First-principles data

Task: estimate the HSE12 result for TiNH [F-43m] (remark: without LO-TO splitting).
Answer: highest phonon wavenumber at q = 0 (without LO–TO splitting) 1173 cm-1

Q: What does DFT-r2SCAN give for MgK2GeSe4 [I-42m, #121] (+3.6% biaxial strain parallel to (110), zero out-of-plane strain) (remark: without LO-TO splitting)?
A: The highest phonon wavenumber at q = 0 (without LO–TO splitting) is 291 cm-1.

Task: estimate the PET-OMat-S (machine-learned potential) result for Sc2Zr2FeRuCo2 [I4mm] (remark: without LO-TO splitting).
Answer: highest phonon wavenumber at q = 0 (without LO–TO splitting) 299 cm-1

Q: What does DFT-r2SCAN give for Fe2GaV [P4/mmm, #123] (lattice parameters set to VGaRu2 values) (remark: doubtful; without LO-TO splitting)?
A: The highest phonon wavenumber at q = 0 (without LO–TO splitting) is 261 cm-1.